GGA-PBE predicts that hexagonal K₂W₃P₃ (space group P-6m2, No. 187) has a volume of 24.0 Å³ per atom. GGA-PBE predicts that HO–Si–NH–Si(CH2)(O)–CH3 dimers at +0.5% strain has a strain and crowding energy of 1.74 eV per dimer and an ionisation energy of 3.80 eV. GGA-PBEsol gives half-Heusler NbCoSb (space group F-43m, No. 216) a theoretical band gap of 0.00 eV. r2SCAN+rVV10 gives rock-salt LaO a volume of 16.9 Å³ per atom. r²SCAN predicts that orthorhombic RbKNb₂N₄ (space group Pbca, No. 61) has a density of 4.08 g/cm³, an energy above competing phases of -2 meV/atom and a cohesive energy of 5.21 eV/atom. r²SCAN predicts that Ni2SnTe2 (space group P63/mmc) has a volume of 21.2 Å³ per atom. HSE gives monoclinic BiHgO₂Cl (space group C2/c, No. 15) a theoretical least direct gap of 3.22 eV. HSE gives orthorhombic La₂TiTeS₄ (space group Pnma, No. 62) a theoretical band gap of 1.84 eV.